DFT results

Calculations on Sc8PtAu2 in C2/m with r2SCAN meta-GGA yield a nearest-neighbour bond length d(Sc–Au) of 2.70 Å and a nearest-neighbour bond length d(Sc–Pt) of 2.74 Å. With r2SCAN meta-GGA, we obtain for MgCo6GaC2 in Fm-3m a nearest-neighbour bond length d(Co–C) of 1.87 Å, a nearest-neighbour bond length d(Co–Ga) of 2.65 Å and a nearest-neighbour bond length d(Mg–Co) of 2.65 Å. Calculations on Ca2AuSn in P4/mmm with r2SCAN meta-GGA yield a nearest-neighbour bond length d(Ca–Au) of 3.23 Å and a nearest-neighbour bond length d(Ca–Sn) of 3.23 Å. Calculations on C6H6AgLiN4 in P2_1/c with r2SCAN+rVV10 yield a nearest-neighbour bond length d(C–H) of 1.09 Å, a nearest-neighbour bond length d(C–N) of 1.15 Å, a nearest-neighbour bond length d(Li–N) of 2.00 Å and a nearest-neighbour bond length d(Ag–C) of 2.04 Å. With r2SCAN+rVV10, we obtain for Tl2PuSbSe4 in P2/m a nearest-neighbour bond length d(Sb–Se) of 2.89 Å, a nearest-neighbour bond length d(Pu–Se) of 2.91 Å and a nearest-neighbour bond length d(Tl–Se) of 3.26 Å. With r2SCAN meta-GGA, we obtain for K3(HF)2(HSO4)(SO4) in C2 a nearest-neighbour bond length d(H–F) of 1.00 Å, a nearest-neighbour bond length d(H–O) of 1.01 Å, a nearest-neighbour bond length d(S–O) of 1.46 Å, a nearest-neighbour bond length d(K–O) of 2.66 Å and a nearest-neighbour bond length d(K–F) of 2.73 Å. Calculations on Ta4NiGa in I422 with r2SCAN meta-GGA yield a nearest-neighbour bond length d(Ni–Ga) of 2.49 Å and a nearest-neighbour bond length d(Ta–Ni) of 2.66 Å. With r2SCAN meta-GGA, we obtain for CoV3S8 in P6_3mc a nearest-neighbour bond length d(Co–S) of 2.24 Å and a nearest-neighbour bond length d(V–S) of 2.27 Å.